Simulation summary

We ran DFT-PBEsol on a neutral Mg_Ti center in MgTiCu4 in P4/mmm, #123 (24-atom cell, chemical potentials of the pure elements) and found that its defect formation energy is 0.13 eV.

When a neutral Se vacancy (next to 1 Mg and 3 Zn) in Mg2Zn4S3Se3 in Cm (48-atom cell, from the pure elements) is calculated with rev-vdW-DF2 (remark: doubtful: it includes the strain energy of another functional's geometry), the defect formation energy is 3.33 eV.